| formula | space group | theory | remark | incompressibility [GPa] | experimental value |
|---|---|---|---|---|---|
| Rh2CuAl2 | P3m1 | PBEsol | - | 162 | - |
| Ca6SnO8 | Fm-3m | LDA | - | 118 | - |
| LaPtO4 | P-1 | PBEsol | - | 94 | - |
| BaMgAu | P-6m2 | PBEsol | - | 34 | - |
| IrPtAl2 | P4/mmm | HSE06 | - | 231 | - |
| Cs2MnCl4Br2 | I4/mmm | PET-OMat-S (machine-learned potential) | - | 9 | - |
| Mo2PtCo | Pmm2 | EAM (force field) | - | 147 | - |
| B2 NiAl | Pm-3m | PBEsol | - | 174 | bulk modulus = 166 GPa |
| Zn2AlPN4 | I-4 | PET-OMAD-S (machine-learned potential) | - | 192 | - |
| Cd4S3Te | Cm | PBEsol | - | 54 | - |
| Ta5Al | Cmmm | PET-OMat-S (machine-learned potential) | - | 174 | - |
| NaCdPSe4 | I-4 | MACE-MPA-0 (machine-learned potential) | doubtful: it relaxed to a cell whose proportions differ from the given one's by over 8% | 18 | - |
| Mg4SSe2Te | Pmm2 | HISS | - | 50 | - |
| GaB2NSb2 | P3m1 | PBEsol | - | 104 | - |
| NbW2C | Cmcm | PET-MAD-S 1.6 (machine-learned potential) | - | 259 | - |
| Ca6Si2SO | C2/m | MACE-MPA-0 (machine-learned potential) | - | 46 | - |
| CsK3Cl4 | Cmmm | PBEsol | - | 17 | - |
| MgHfZn6 | P4/mmm | PBEsol | - | 88 | - |
| Sc4PdPt3Zn2 | Cm | PBEsol | - | 133 | - |
| Ti3TaIn2 | P4/mmm | PET-MAD-S 1.6 (machine-learned potential) | - | 99 | - |
| RbKPdBrCl3 | Pm | PET-MAD-S 1.6 (machine-learned potential) | - | 14 | - |
| CsRbHOCl | P1 | GAM | - | 12 | - |
| MnPd5 | P-62m | PET-OMat-S (machine-learned potential) | not the ground state | 154 | - |
| Au2SbSn | Pm | MACE-MPA-0 (machine-learned potential) | - | 67 | - |
| CaPtLi2 | P4/mmm | PBEsol | - | 41 | - |
| NaInTe2 | R-3m | PBEsol | - | 32 | - |
| Mn3Zn2Al | Cmmm | PBEsol | - | 133 | - |
| Ta2Al3Pb | Fmmm | PET-MAD-S 1.6 (machine-learned potential) | - | 92 | - |
| V5Zn | Cmmm | HSE06 | - | 180 | - |
| Ti4MgC2P | P-6m2 | PET-OMat-S (machine-learned potential) | - | 111 | - |
| Zn2SiO4 | I-42m | AM05+U | - | 110 | - |
| Y3Ni2Ag | P4/mmm | PET-OMat-S (machine-learned potential) | - | 76 | - |